Calculations on ZnFe3 (#225) with SevenNet-l3i5 (machine-learned potential) yield a lowest optical phonon at the zone centre (negative if imaginary) of 92.99 cm⁻¹.
Calculations on C6H12N4O8Si (#2) with MACE-MPA-0+D3(BJ) (machine-learned potential) (remark: doubtful: it relaxed to a cell whose proportions differ from the given one's by over 8%) yield a lowest optical phonon at the zone centre (negative if imaginary) of 17.85 cm⁻¹.
Calculations on NiPd3Co2 (#12) with EAM (force field) yield a lowest optical phonon at the zone centre (negative if imaginary) of 103.8 cm⁻¹.
Calculations on Rh2Al2WNb (#44) with PBEsol yield a lowest optical phonon at the zone centre (negative if imaginary) of 25.97 cm⁻¹.
With PET-MAD-S 1.6 (machine-learned potential), we obtain for Rb2SbSeCl5 (I4mm) a lowest optical phonon at the zone centre (negative if imaginary) of 18.19 cm⁻¹.
With r2SCAN, we obtain for HfBe2 (#191) (under uniaxial strain of +2.25% in the [11-20] direction) a lowest optical phonon at the zone centre (negative if imaginary) of 371.5 cm⁻¹.
Calculations on AgAuTi (#107) with HSE06 yield a lowest optical phonon at the zone centre (negative if imaginary) of 127.5 cm⁻¹.
With EAM (force field), we obtain for Pt3Pd5W4 (#5) a lowest optical phonon at the zone centre (negative if imaginary) of 51.63 cm⁻¹.